First-principles data

crystal, symmetry, case, theory, result
Al2MgN4Sn, "I-42m, no. 121", -, r2SCAN meta-GGA, ε_∞ (r2SCAN) 4.90
TeSe5, C2, -, r²SCAN+rVV10, bulk elastic modulus 22 GPa
SrPbTi2O6, Amm2, -, r²SCAN+U, formation energy from the elements -3.00 eV per atom
CoGe8Sc4, "Pmm2, no. 25", -, r2SCAN meta-GGA, G 55 GPa; Young's modulus (Y) 138 GPa
C2H9P2O6N, "P-1, no. 2", -, HSE06 hybrid DFT, computed min. direct gap 7.60 eV
AlBiMg14 (20-21) surface, "P-6m2, no. 187", -, DFT-LDA, surface energy 0.69 J/m2
MgMnNiO12Ti4Zn, "P1, no. 1", -, G0W0@HSE06, spin-conserving E_g^dir (G0W0/HSE06) 4.12 eV; spin splitting of the conduction band edge (HSE06+G0W0) 0.00 eV; HSE06+G0W0 band gap 4.11 eV; valence band edge spin splitting (HSE06+G0W0) 0.00 eV
CoTeO4, P21/c, (010) surface, r2SCAN meta-GGA, surface energy 1.09 J/m2